First-principles data

LaNiB in P21/c by DFT-r2SCAN => density 6.76 g/cm^3, formation energy ΔE_cp relative to the most competing phases 8 meV/atom, cohesive energy (E_coh) 5.35 eV/atom, D(E_F) 0.51 per eV per atom